formula; case; functional; principal ¹⁴N hyperfine value (smallest in size) [MHz]; principal ¹⁴N hyperfine value (middle in size) [MHz]; principal ¹⁴N hyperfine value (largest in size) [MHz]; core-polarization part of the isotropic ¹⁴N hyperfine coupling [MHz]
β-silicon nitride; N-on-Si antisite defect, charge -2, spin 1/2, about C1 symmetry, nucleus: N with 2 N at 1.42 to 1.43 Å, part of the defect and with the most spin; DFT-HSE06; -0.77; 0.91; 119; -38.9